Q: What does PET-MAD-S 1.6 (machine-learned potential) give for SrPbSe2 (P4/mmm)?
A: The formation energy is -1.55 eV atom⁻¹.

Task: estimate the HSE06+D3(BJ) result for a nanosheet of rhombohedral VSn$_2$S$_6$ (No. 148) (1-layer slab) (remark: doubtful: it includes the strain energy of another functional's geometry).
Answer: formation energy -0.51 eV atom⁻¹

Q: What does PET-OMAD-S (machine-learned potential) give for orthorhombic TaWMo$_2$ (No. 71)?
A: The formation energy is -0.08 eV atom⁻¹.

Q: What does DFT-LDA give for tetragonal Rh$_5$Cu (No. 123) (remark: doubtful: it includes the strain energy of another functional's geometry)?
A: The formation energy is 0.06 eV atom⁻¹.

Task: estimate the GGA-PBEsol result for TaTi3V6Cu2 (R3m).
Answer: formation energy -0.01 eV atom⁻¹

Q: What does r²SCAN give for V2Fe3NiZn6 (I4mm) (remark: doubtful)?
A: The formation energy is -0.05 eV atom⁻¹.

Task: estimate the r²SCAN result for tetragonal Y$_4$Sb$_2$PBi (No. 123).
Answer: formation energy -1.37 eV atom⁻¹

Q: What does GGA-PBEsol give for triclinic Cu$_2$MoWO$_7$ (No. 2)?
A: The formation energy is -1.58 eV atom⁻¹.

Task: estimate the MACE-MPA-0+D3(BJ) (machine-learned potential) result for cubic PbIn$_2$O$_4$ (No. 227).
Answer: formation energy -1.62 eV atom⁻¹

Q: What does GGA-PBEsol give for rhombohedral La$_2$NiZnO$_6$ (No. 148)?
A: The formation energy is -2.38 eV atom⁻¹.

Task: estimate the PET-OMAD-S (machine-learned potential) result for monoclinic La$_2$AuSi$_2$ (No. 12).
Answer: formation energy -0.86 eV atom⁻¹

Task: estimate the AM05 result for trigonal LiLuSTe (No. 156) (remark: doubtful: it includes the strain energy of another functional's geometry).
Answer: formation energy -1.49 eV atom⁻¹

Task: estimate the MACE-MPA-0 (machine-learned potential) result for monoclinic Lu$_2$TaNbO$_8$ (No. 3).
Answer: formation energy -3.38 eV atom⁻¹

Task: estimate the PET-MAD-S 1.6 (machine-learned potential) result for hexagonal Hf$_3$N (No. 182).
Answer: formation energy -1.06 eV atom⁻¹

Q: What does r2SCAN+SOC give for tetragonal La$_4$YAu$_5$ (No. 123) (remark: doubtful: it includes the strain energy of another functional's geometry)?
A: The formation energy is -0.88 eV atom⁻¹.

Task: estimate the GGA-PBEsol result for orthorhombic Pd$_{11}$PtAl$_4$ (No. 38).
Answer: formation energy -0.66 eV atom⁻¹

Task: estimate the GGA-PBEsol result for hexagonal CaHSBr (No. 186).
Answer: formation energy -1.42 eV atom⁻¹

Task: estimate the GGA-PBEsol result for fergusonite yttrium niobate.
Answer: formation energy -3.30 eV atom⁻¹

Q: What does HSE give for tetragonal Pd$_9$Au$_2$Ag (No. 123) (remark: doubtful: it includes the strain energy of another functional's geometry)?
A: The formation energy is -0.08 eV atom⁻¹.

Task: estimate the DFT-LDA result for a nanosheet of rhombohedral InGeTe$_3$ (No. 148) (1-layer slab) (remark: doubtful: it includes the strain energy of another functional's geometry).
Answer: formation energy -0.09 eV atom⁻¹

Task: estimate the MS-B86bl result for orthorhombic Sr$_2$Ca$_2$MgZn$_3$ (No. 69) (remark: doubtful: it includes the strain energy of another functional's geometry).
Answer: formation energy -0.08 eV atom⁻¹

Task: estimate the HSE result for orthorhombic Fe$_2$CoNiGe$_8$ (No. 71) (remark: doubtful).
Answer: formation energy 0.17 eV atom⁻¹

Q: What does DFT-LDA give for AuInTe2 (I-42m) (remark: doubtful: it includes the strain energy of another functional's geometry)?
A: The formation energy is -0.12 eV atom⁻¹.

Task: estimate the DFT-LDA result for monoclinic YSc$_4$AlN$_6$ (No. 12) (remark: doubtful: it includes the strain energy of another functional's geometry).
Answer: formation energy -2.10 eV atom⁻¹

Q: What does GGA-PBEsol give for trigonal YAgS$_2$ (No. 156)?
A: The formation energy is -1.38 eV atom⁻¹.

Q: What does HSE give for tetragonal Sr$_4$Ag$_4$Te$_3$SBr$_4$ (No. 107)?
A: The formation energy is -1.35 eV atom⁻¹.

Task: estimate the GGA-PBEsol result for IrBiTe (P213).
Answer: formation energy -0.24 eV atom⁻¹

Task: estimate the OFR2 result for Hf6ZrNbN8 (P3m1) (remark: doubtful: it includes the strain energy of another functional's geometry).
Answer: formation energy -1.88 eV atom⁻¹

Task: estimate the GGA-PBEsol result for monoclinic Cd$_3$Mg$_2$ZnSe$_5$Te (No. 8).
Answer: formation energy -0.72 eV atom⁻¹

Task: estimate the DFT-LDA result for α-titanium trichloride (remark: doubtful: it includes the strain energy of another functional's geometry).
Answer: formation energy -1.93 eV atom⁻¹
Experimentally, it has a formation enthalpy of -172.5 kcal/mol (BiI3 type, 298 K).

Q: What does HSE give for monoclinic Sn$_3$Ge$_3$Se$_4$Te$_2$ (No. 8) (remark: doubtful: it includes the strain energy of another functional's geometry)?
A: The formation energy is -0.23 eV atom⁻¹.

Task: estimate the rVV10 result for monoclinic chromium thiophosphate (CrPS$_4$) (No. 12).
Answer: formation energy -0.55 eV atom⁻¹